First-principles data

[PBE] HfTi₃NbN₅ (R3m), (0001)-plane biaxial strain: +1%: calculated band gap = 0.00 eV
[HSE06@PBE] Cs₂YAgF₆ (Fm-3m), (110)-plane biaxial strain: +1.5%: calculated band gap = 5.32 eV
[PW91] GeSSe, sheet: calculated band gap = 0.00 eV
[HSE06@PBE] MgZn₂Se₃ (P3m1), at the lattice parameters of MgZn₂S₃: calculated band gap = 3.24 eV